DFT results

r2SCAN+rVV10 predicts that cobalt cluster (n = 6) on a monolayer WSe$_{2}$ support (most stable structure located, not reacted with the substrate) (remark: this method missed its lab check; rests on an intact structure that is metastable against reacting with the surface; the reference is hcp Co, though this method puts fcc lower) has an energy per metal atom referenced to the bulk phase of the metal of 2.14 eV.